Simulation summary

According to harmonic transition-state theory on optB88-vdW//rev-vdW-DF2, CH₃C(O)NCH₂(ads) → CH₃C(O)NCH(ads) + H(ads) on the Ni(111) surface (remark: the same calculation in rev-vdW-DF2 missed its lab check on barriers) has a log10 of the forward rate constant in s⁻¹ at 200 °C of 6.1, a log10 of the forward rate constant in s⁻¹ at 300 °C of 7.4, a log10 of the forward rate constant in s⁻¹ at 400 °C of 8.3, a log10 of the reverse reaction rate per site in s⁻¹ at unit coverages and 300 °C of 7.5 and a log₁₀ of the surface reaction probability per collision from the gas phase at 300 °C of 0.0.
At the transition-state theory on rev-vdW-DF2//r2SCAN+rVV10 level, the reaction N-H* + ZrCp(NMe2)3 → N-Zr(C5H5)(NMe2)2* + HNMe2 (first ligand exchange) on beta-Si₃N₄ (0001) surface, 6.0 NH₂/nm² + 6.0 NH/nm² (A = 1.50 nm² per surface cell) (remark: r2SCAN+rVV10 missed its lab check on barriers) shows a log10 of the surface reaction rate constant in s⁻¹, starting from the adsorbed state, at 100 °C of -2.0, a log10 of the surface reaction rate constant in s⁻¹, starting from the adsorbed state, at 200 °C of 1.1, a log10 of the surface reaction rate constant in s⁻¹, starting from the adsorbed state, at 300 °C of 3.1 and a log10 of the surface reaction rate constant in s⁻¹, starting from the adsorbed state, at 400 °C of 4.5.